Calculations on TiRuIrAl in #99 (-1.5% uniaxial strain along [001]) with HSE03 yield a calculated band gap of 0.00 eV.